Simulation summary

Cs2CoSiO4 [Cmc21] | DFT-HSE06 | electronic permittivity: 2.88 | refractive index: 1.70 | birefringence: 0.041 | reflectance below the gap: 0.067 | electronic polarisability: 13.7 Å³ per formula unit
kyawthuite (BiSbO₄), temperature: 300 K | DFT-r2SCAN | frequency below which heat is carried in 100 nm grains (50%): 72 cm-1 | frequency below which heat is carried in 100 nm grains (90%): 382 cm-1
KMgBi [P4/nmm], electron transport | r2SCAN + SOC (remark: The undoped crystal's own electrons and holes change the coefficient by 10 μV/K or more up to 10¹⁸ per cm³ at 900 K, and the second set's often at heavier doping and lower temperature too. Those values hang on the gap, and on giving electrons and holes the same relaxation time. r2SCAN usually makes a gap too narrow. HSE06 gives these bands a gap of 0.46 eV) | Seebeck coefficient at 900 K (doping 1e+18 per cm³): -239 μV/K | Seebeck coefficient at 900 K (doping 1e+19 per cm³): -162 μV/K | Seebeck coefficient at 900 K (doping 1e+20 per cm³): -92 μV/K
LaNiCu₄ [P-6m2] | DFT-r2SCAN | highest phonon energy: 33 meV
AgRu(PO₄)₂ [C2/m] | DFT-r2SCAN | volume: 12.5 Å³/atom
In2TeSe2 [I41md], at 300 K | r2SCAN+rVV10 | lattice thermal conductivity (a): 1.3 W/(m K) | lattice thermal conductivity (b): 1.3 W/(m K) | lattice thermal conductivity (c): 1.2 W/(m K)
Ba3P6O6N8 [P-3] | DFT-r2SCAN | strongest Raman line: 630 cm-1 | strongest Raman line percent of area: 29 | strongest Raman line efficiency: 74 ×10⁻⁹ per cm per sr | total Raman efficiency: 250 ×10⁻⁹ per cm per sr | mean electronic permittivity: 3.56
cristobalite-type PON [I2₁2₁2₁], temperature: 300 K | DFT-r2SCAN | lattice thermal conductivity within one 100 nm grain (a): 30 W/(m K) | lattice thermal conductivity within one 100 nm grain (b): 36 W/(m K) | lattice thermal conductivity within one 100 nm grain (c): 27 W/(m K)